Crystal; Space group; System; Functional; Remark; Result
SnPtO4; P2/m; neutral Sn monovacancy, 24-atom cell; DFT (PBEsol); -; "average outward displacement of the defect's nearest neighbors 0.021 Å; largest host-atom relaxation distance 0.144 Å"
Hf3Ni4Si4; Immm; neutral Ni monovacancy, 33-atom cell; r2SCAN meta-GGA; -; "average outward displacement of the defect's nearest neighbors -0.033 Å; largest host-atom relaxation distance 0.076 Å"
Mg5Al9; R-3m; neutral Al monovacancy (site 3 of 3), 56-atom cell; r2SCAN meta-GGA; doubtful: the cell, or its vacuum, may be too small for this result; "average outward displacement of the defect's nearest neighbors -0.032 Å; largest host-atom relaxation distance 0.468 Å"
Mg3AuAg2; P-3m1; neutral Mg monovacancy (next to 7 Ag and 1 Au), 36-atom cell; r2SCAN meta-GGA; -; "average outward displacement of the defect's nearest neighbors -0.257 Å; largest host-atom relaxation distance 0.451 Å"
WMoAl2; P4mm; neutral W monovacancy, 32-atom cell; r2SCAN meta-GGA; -; "average outward displacement of the defect's nearest neighbors -0.029 Å; largest host-atom relaxation distance 0.137 Å"
InAlPSb; R3m; neutral P monovacancy (next to 4 Al), 32-atom cell; r2SCAN meta-GGA; -; "average outward displacement of the defect's nearest neighbors -0.173 Å; largest host-atom relaxation distance 0.625 Å"
Hf3TiN4; C2/m; neutral Hf monovacancy (site 3 of 4), 48-atom cell; r2SCAN meta-GGA; -; "average outward displacement of the defect's nearest neighbors 0.057 Å; largest host-atom relaxation distance 0.146 Å"
Zr4CoGa; P4/mcc; neutral Ga on the Co site, 24-atom cell; r2SCAN meta-GGA; -; "average outward displacement of the defect's nearest neighbors 0.078 Å; largest host-atom relaxation distance 0.099 Å"
WMo3P6As2; Cm; neutral Mo on the P site (site 3 of 6), 36-atom cell; r2SCAN meta-GGA; -; "average outward displacement of the defect's nearest neighbors 0.117 Å; largest host-atom relaxation distance 0.424 Å"
Ba3In3Ga2; P63/mmc; neutral In monovacancy, 32-atom cell; r2SCAN meta-GGA; doubtful: the cell, or its vacuum, may be too small for this result; average outward displacement of the defect's nearest neighbors -0.012 Å
Cd4Hg3Se2Te5; P1; neutral Te vacancy (site 5 of 5), 28-atom cell; r2SCAN meta-GGA; -; "average outward displacement of the defect's nearest neighbors -0.156 Å; largest host-atom relaxation distance 2.032 Å"
CeNiB4; I4/mmm; neutral B monovacancy (4-fold site), 24-atom cell; r2SCAN meta-GGA; -; "average outward displacement of the defect's nearest neighbors 0.045 Å; largest host-atom relaxation distance 0.118 Å"
Cd5ZnS3Se3; P3m1; neutral Cd monovacancy (site 2 of 5), 36-atom cell; r2SCAN meta-GGA; -; "average outward displacement of the defect's nearest neighbors -0.214 Å; largest host-atom relaxation distance 0.225 Å"
Hf2FeIr2CoGa2; P-4m2; neutral Fe on the Co site, 32-atom cell; r2SCAN meta-GGA; doubtful; "average outward displacement of the defect's nearest neighbors -0.011 Å; largest host-atom relaxation distance 0.015 Å"
PdSnS; P213; neutral Sn vacancy, 24-atom cell; r2SCAN meta-GGA; -; "average outward displacement of the defect's nearest neighbors 0.041 Å; largest host-atom relaxation distance 0.151 Å"
Co3Ni2O8; C2/m; neutral O vacancy (next to 3 Co), 26-atom cell; r2SCAN meta-GGA; doubtful; "average outward displacement of the defect's nearest neighbors -0.002 Å; largest host-atom relaxation distance 0.156 Å"